compound & space group & system & functional & remark & result \\
\hline
pristine C54-TiSi$_2$(001) & - & tricarbonyl(trimethylenemethane)ruthenium adsorbed on a full inhibitor layer of butanethiol (bound by BuSH → C4H9S* + H*; 5.1 per nm²), 1.57 nm² cell & r2SCAN+rVV10 & not checked against measurements; the slab has a lower form & adsorption energy of the intact molecule, negative when bound -0.42 eV \\
extra Al atom in OSG (SiCOH) in which one quarter of the bridges are CH$_2$ & - & charge 0, mean over cells' lowest sites & DD-PBE0 on r2SCAN geometries & not checked against measurements; the glass is a bond-switching model & solution energy relative to an isolated Al atom -1.26 eV \\
amorphous In-Ga-Zn-O (In:Ga:Zn = 4:1:1) & - & In atom (neighbours O at 2.11, 2.13, 2.15, 2.18 and 2.19 Å; nearest metal In at 3.01 Å; 2.7 Å from the defect) at an O vacancy (charge +1; the missing O was bonded to 3 In; nearest metals In at 1.8 Å, In at 2.3 Å, In at 2.7 Å, In at 3.8 Å and In at 3.9 Å) & DFT-r2SCAN & a learned potential made the glass; it may ionize in a larger cell; this form is never the stable one in HSE06 & local s spin magnetization inside the PAW sphere 0.007 electrons; p-orbital spin population in the atom's PAW sphere 0.005 electrons; atomic d spin population ρ$_d$ within the PAW radius 0.002 electrons \\
a-InGaZnO$_4$ model prepared by cooling at 270 K/ps & - & Ga atom (bonded to 4 O; 3.14 Å from the defect) at an O vacancy holding one H (charge +1; as H on metal; the missing O was bonded to 1 In, 1 Ga and 2 Zn; nearest metals Zn at 1.6 Å, In at 2.2 Å, Zn at 2.6 Å, Ga at 3.1 Å and In at 3.4 Å) & LAK on r2SCAN geometries & such values missed their lab check; a learned potential made the glass; includes a lasting rearrangement of the glass & C_Q(⁷¹Ga) -23.6 MHz \\
bare Mo(110) slab & - & reaction Si(nPr)(OMe)3 → SiC5H13O2* + CH2O* + H* (in which further bonds part too; Si(nPr)(OMe)3 = trimethoxy(propyl)silane), 1.12 nm² cell, gas at 10 Pa & transition-state theory on r2SCAN+rVV10 & this method missed its lab check on sticking probabilities; other bonds change too; with estimated vibrations & log10 of the rate constant of the reverse reaction in s⁻¹ at 250 °C -4.9 \\
hexagonal La2O3 & P-3m1 & interstitial Ag & DFT-r2SCAN & - & nearest-neighbour Ag–O distance, charge state +3 2.28 angstrom; nearest-neighbour Ag–O distance, charge state +2 2.26 angstrom; nearest-neighbour Ag–O distance, charge state +1 2.43 angstrom; nearest-neighbour Ag–O distance, charge state -1 2.54 angstrom \\
transfer of one H atom from adsorbed cyclo[C(CH$_2$CH$_3$)CH$_2$CH$_2$CH$_2$CH] to the surface, giving cyclo[C(CH$_2$CH$_3$)CH$_2$CH$_2$CHCH]*, on the silicon-terminated (111) facet of NiSi$_2$ & - & - & r2SCAN+rVV10//rev-vdW-DF2 & the same calculation in rev-vdW-DF2 missed its lab check & energy barrier for the surface reaction from the adsorbed initial state 0.98 eV; transition-state energy relative to the gas-phase reactant -0.27 eV \\
monoclinic ZrO2 & P21/c & Nb on Zr's site, in its lowest form at each charge & DFT-r2SCAN & the supercell may bias an open shell's anisotropy; not checked against measurements & lowest principal elastic dipole moment at charge 0 (positive sign: defect expands the lattice) -5.2 eV; median of the three elastic dipole tensor eigenvalues for the defect with charge 0 (positive when the crystal tends to expand) -2.5 eV; maximum eigenvalue of the elastic dipole tensor P$_{ij}$ for q = 0 (positive = expansive) -0.7 eV \\